Calculated properties

- In-Ga-Zn oxide (amorphous, 2:3:1 metal atomic ratio), O atom (bonded to 1 In, 1 Ga and 2 Zn; 2.93 Å from the defect) at an O vacancy with one H 2.5 Å away (charge -1; as H on metal; the missing O was bonded to 2 Ga and 1 Zn; the metals nearest to the vacant site are Ga at 1.4 Å, Zn at 1.6 Å, Ga at 2.9 Å, Ga at 3.4 Å and Zn at 3.4 Å): r2SCAN (remark: not checked against measurements; a learned potential made the glass; metals trap two of the electrons, and in HSE06 such forms are almost never as stable as charge +1; without the cell's charged background, about 0.2 eV higher per unit of positive charge; with the core hole its sign may differ) O 1s XPS binding energy shift (initial-state approximation) referenced to the mean of all O sites in the defect-free film 0.44 eV, O 1s BE shift (initial state only, same atom, defective minus pristine) -0.07 eV
- amorphous indium zinc oxide with an atomic In:Zn ratio of 1:5, O atom (bonded to 1 In and 3 Zn; 2.75 Å from the defect) (the higher in shift of 2 such) at an O vacancy holding two H (charge 0; as two H on metals; the missing O was bonded to 4 Zn; nearest metals Zn at 1.9 Å, Zn at 1.9 Å, Zn at 2.3 Å, Zn at 2.4 Å and Zn at 3.1 Å): r2SCAN (remark: not checked against measurements; a learned potential made the glass; with the core hole its sign may differ) O 1s XPS binding energy shift (initial-state approximation) referenced to the mean of all O sites in the defect-free film -0.02 eV, O 1s BE shift (initial state only, same atom, defective minus pristine) -0.07 eV
- amorphous indium zinc oxide with an atomic In:Zn ratio of 2:1, O atom (bonded to 4 In; 2.56 Å from the defect) at an O vacancy holding one H (charge +1; as H on metal; the missing O was bonded to 4 In; nearest metals In at 1.9 Å, In at 2.1 Å, In at 2.4 Å, In at 2.6 Å and In at 3.3 Å): r2SCAN (remark: not checked against measurements; a learned potential made the glass; without the cell's charged background, about 0.2 eV higher per unit of positive charge; with the core hole its sign may differ) O 1s XPS binding energy shift (initial-state approximation) referenced to the mean of all O sites in the defect-free film -0.13 eV, O 1s BE shift (initial state only, same atom, defective minus pristine) 0.35 eV
- amorphous gallium zinc oxide with an atomic Ga:Zn ratio of 1:5, O atom (bonded to 1 Ga and 2 Zn; 2.96 Å from the defect) at interstitial H (charge +1; as a hydroxyl; nearest metals Zn at 2.3 Å, Zn at 2.4 Å, Zn at 2.4 Å, Ga at 2.6 Å and Zn at 3.1 Å): r2SCAN (remark: not checked against measurements; a learned potential made the glass; includes a lasting rearrangement of the glass; without the cell's charged background, about 0.2 eV higher per unit of positive charge; with the core hole its sign may differ) O 1s XPS binding energy shift (initial-state approximation) referenced to the mean of all O sites in the defect-free film -0.26 eV, O 1s BE shift (initial state only, same atom, defective minus pristine) -0.01 eV
- In-Ga-Zn oxide (amorphous, 3:2:1 metal atomic ratio), O atom (bonded to 1 In and 2 Ga; 3.47 Å from the defect) at interstitial H (charge -1; as a hydroxyl; nearest metals Ga at 2.5 Å, In at 2.7 Å, In at 2.9 Å, In at 2.9 Å and In at 3.0 Å): r2SCAN (remark: not checked against measurements; a learned potential made the glass; it may ionize in a larger cell; metals trap two of the electrons, and in HSE06 such forms are almost never as stable as charge +1; includes a lasting rearrangement of the glass; without the cell's charged background, about 0.2 eV higher per unit of positive charge; with the core hole its sign may differ) O 1s XPS binding energy shift (initial-state approximation) referenced to the mean of all O sites in the defect-free film 0.12 eV, O 1s BE shift (initial state only, same atom, defective minus pristine) 0.03 eV
- In-Ga-Zn oxide (amorphous, 1:4:1 metal atomic ratio), O atom (bonded to 1 In, 2 Ga and 1 Zn; 3.84 Å from the defect) at an O vacancy with one H 2.5 Å away (charge +1; as H on metal; the missing O was bonded to 3 Ga; the metals nearest to the vacant site are Ga at 1.8 Å, Ga at 2.2 Å, Ga at 2.3 Å, Zn at 2.8 Å and Ga at 3.1 Å): r2SCAN (remark: not checked against measurements; a learned potential made the glass; without the cell's charged background, about 0.2 eV higher per unit of positive charge; with the core hole its sign may differ) O 1s XPS binding energy shift (initial-state approximation) referenced to the mean of all O sites in the defect-free film 0.10 eV, O 1s BE shift (initial state only, same atom, defective minus pristine) -0.20 eV
- amorphous In-Ga-Zn oxide (In:Ga:Zn = 2:1:3), O atom (bonded to 1 In, 1 Ga and 2 Zn; 3.27 Å from the defect) at an O vacancy holding one H (charge +1; as H on metal; the missing O was bonded to 1 In, 1 Ga and 2 Zn; nearest metals Zn at 1.8 Å, Zn at 1.9 Å, In at 2.2 Å, Ga at 2.3 Å and Zn at 3.4 Å): r2SCAN (remark: not checked against measurements; a learned potential made the glass; without the cell's charged background, about 0.2 eV higher per unit of positive charge; with the core hole its sign may differ) O 1s XPS binding energy shift (initial-state approximation) referenced to the mean of all O sites in the defect-free film -0.21 eV, O 1s BE shift (initial state only, same atom, defective minus pristine) -0.02 eV
- amorphous In-Zn oxide (In:Zn = 1:2), O atom (bonded to 1 In and 2 Zn; 3.99 Å from the defect) at an O vacancy holding one H (charge +1; as H on metal; the missing O was bonded to 1 In and 3 Zn; nearest metals Zn at 1.7 Å, Zn at 2.0 Å, Zn at 2.3 Å, In at 2.8 Å and In at 3.1 Å): r2SCAN (remark: not checked against measurements; a learned potential made the glass; includes a lasting rearrangement of the glass; without the cell's charged background, about 0.2 eV higher per unit of positive charge; with the core hole its sign may differ) O 1s XPS binding energy shift (initial-state approximation) referenced to the mean of all O sites in the defect-free film -0.58 eV, O 1s BE shift (initial state only, same atom, defective minus pristine) -0.05 eV
- In-Ga-Zn oxide (amorphous, 1:1:2 metal atomic ratio), O atom (bonded to 2 In and 2 Zn; 3.44 Å from the defect) at an O vacancy (charge +2; the missing O was bonded to 2 In and 1 Ga; nearest metals In at 2.3 Å, In at 2.3 Å, Ga at 3.2 Å, Ga at 3.3 Å and Ga at 3.3 Å): r2SCAN (remark: not checked against measurements; a learned potential made the glass; includes a lasting rearrangement of the glass; without the cell's charged background, about 0.2 eV higher per unit of positive charge; with the core hole its sign may differ) O 1s XPS binding energy shift (initial-state approximation) referenced to the mean of all O sites in the defect-free film -0.07 eV, O 1s BE shift (initial state only, same atom, defective minus pristine) 0.11 eV
- amorphous Ga-Zn oxide (Ga:Zn = 2:1), O atom (bonded to 3 Ga; 3.46 Å from the defect) at an O vacancy (charge 0; the missing O was bonded to 2 Ga and 1 Zn; nearest metals Zn at 1.3 Å, Ga at 1.6 Å, Ga at 2.8 Å, Ga at 3.2 Å and Ga at 3.5 Å): r2SCAN (remark: not checked against measurements; a learned potential made the glass; includes a lasting rearrangement of the glass; with the core hole its sign may differ) O 1s XPS binding energy shift (initial-state approximation) referenced to the mean of all O sites in the defect-free film 0.59 eV, O 1s BE shift (initial state only, same atom, defective minus pristine) -0.23 eV
- amorphous gallium zinc oxide with an atomic Ga:Zn ratio of 1:2, O atom (bonded to 1 Ga and 2 Zn; 3.60 Å from the defect) at an O vacancy holding one H (charge +1; as H on metal; the missing O was bonded to 1 Ga and 3 Zn; nearest metals Ga at 1.9 Å, Zn at 2.0 Å, Zn at 2.5 Å, Zn at 2.6 Å and Zn at 3.5 Å): r2SCAN (remark: not checked against measurements; a learned potential made the glass; without the cell's charged background, about 0.2 eV higher per unit of positive charge; with the core hole its sign may differ) O 1s XPS binding energy shift (initial-state approximation) referenced to the mean of all O sites in the defect-free film -0.79 eV, O 1s BE shift (initial state only, same atom, defective minus pristine) 0.01 eV
- In-Ga-Zn oxide (amorphous, 2:1:2 metal atomic ratio), O atom (bonded to 1 Ga and 2 Zn; 3.02 Å from the defect) at an O vacancy (charge 0; the missing O was bonded to 1 In and 3 Zn; nearest metals Zn at 1.5 Å, In at 1.9 Å, Zn at 2.3 Å, Zn at 2.5 Å and Zn at 3.7 Å): r2SCAN (remark: not checked against measurements; a learned potential made the glass; with the core hole its sign may differ) O 1s XPS binding energy shift (initial-state approximation) referenced to the mean of all O sites in the defect-free film 0.25 eV, O 1s BE shift (initial state only, same atom, defective minus pristine) -0.12 eV